* Sn-doped Ge (Fd-3m, 8.1×10²⁰ cm⁻³, 1.85 at.% substitutional Sn), neutral dopant in a -43m configuration, repeated periodically, cell clamped at the dopant-free r2SCAN lattice: r²SCAN (remark: not checked against measurements) ⟨d<sub>NN</sub>⟩ around Sn 2.573 Å, Sn off-centering distance 0.00 Å, average distance from the original host atom to its nearest neighbors before substitution 2.458 Å